Calculated properties

Compound; Space group; Case; Theory; Maximum local spin moment [μB]
Ba2 Cu1 Fe1 O3 S1; P4/nmm, tetragonal; -1.2% biaxial strain in the (100) plane; HSE; 4.137
Am2 Br1 Cl1 O2; P4mm, tetragonal; +3% biaxial strain in the (100) plane; r²SCAN; 6.026